{"formula": "methylated amorphous SiO2 (a model of SiOCH), with 2.8 Si-CH3 and 1.4 OH per nm²", "case": "reaction [C2H3O2]* + Ru(cymene)(chd) → [C2H3O2]Ru(cymene)* + chd (Ru(cymene)(chd) = (1,3-cyclohexadiene)(p-cymene)ruthenium) at a full inhibitor layer of acetic acid (bound by AcOH + OH* → C2H3O2* + H2O; 0.7 per nm²), 1.45 nm² cell, gas at 10 Pa", "xc": "transition-state theory on r2SCAN+rVV10", "remark": "not checked against measurements; from a constrained structure, not a true saddle; one patch of a glass that a learned potential made; the constraint may raise the top; the slab may have a lower form; the true top may be higher; with estimated vibrations", "log10(ν / s⁻¹) of the reaction out of the adsorbed state at 250 °C": 11.9, "log10(k/s⁻¹) from the adsorbed state at 250 °C": -19.6}
{"formula": "pristine Cu(111)", "case": "reaction HexSH → SH* + C6H13* (HexSH = hexanethiol), 0.88 nm² cell, gas at 10 Pa", "xc": "transition-state theory on r2SCAN+rVV10", "remark": "this method missed its lab check on sticking probabilities; crowded by its periodic images; with estimated vibrations", "log10(ν / s⁻¹) of the reaction out of the adsorbed state at 250 °C": 13.3, "log10(k/s⁻¹) from the adsorbed state at 250 °C": 4.8}
{"formula": "Cu2O(100) model of the Cu native oxide, with 5.6 bridging OH sites per nm²", "case": "reaction RuCpEt(CO)2 → Ru(C5H5)(CO)2* + Et* (RuCpEt(CO)2 = dicarbonyl(cyclopentadienyl)(ethyl)ruthenium), 1.43 nm² cell, gas at 10 Pa", "xc": "transition-state theory on r2SCAN+rVV10", "remark": "this method missed its lab check on sticking probabilities; the saddle covers only part of the step; with estimated vibrations", "log10(ν / s⁻¹) of the reaction out of the adsorbed state at 250 °C": 12.0, "log10(k/s⁻¹) from the adsorbed state at 250 °C": 1.1}
{"formula": "amorphous Si3N4 with 4.3 NH2 and 4.3 NH per nm²", "case": "reaction N-H* + HfCl4 → N-HfCl3* + HCl at a full inhibitor layer of 1,2,4-triazole (bound by triazole + NH2* → C2H2N3* + NH3; 3.4 per nm²), less one molecule per cell,, 1.16 nm² cell, gas at 10 Pa", "xc": "transition-state theory on r2SCAN+rVV10", "remark": "not checked against measurements; an unconfirmed saddle; its edge-sharing tetrahedra may be unusually reactive; one patch of a glass that a learned potential made; the slab has a lower form; with estimated vibrations", "log10(ν / s⁻¹) of the reaction out of the adsorbed state at 250 °C": 13.1, "log10(k/s⁻¹) from the adsorbed state at 250 °C": -9.9}